First-principles data

G₀W₀@PBE run on Sn2P2Se6 (space group P21/c), on the r2SCAN+rVV10 structure finished: computed least direct gap = 1.99 eV; vs experiment: band gap = 1.73 eV (single crystal)
DD-RSH-CAM with spin-orbit coupling run on antifluorite K2Se, lattice parameters and atomic positions from r2SCAN+rVV10 finished: computed least direct gap = 4.49 eV
an optimally tuned hybrid with spin-orbit coupling run on monoclinic AsSeI (space group P2_1/c), lattice parameters and atomic positions from r2SCAN+rVV10 finished: computed least direct gap = 2.33 eV
G₀W₀@HSE06 run on melilite-type Sr2CdGe2OS6, geometry: r2SCAN finished: computed least direct gap = 4.61 eV; vs experiment: band gap = 2.95 eV (tetragonal)